DFT results

RbFeSbF6 [P1] was studied in r2SCAN+U, where its mean electron effective mass equals 3.20 m_e.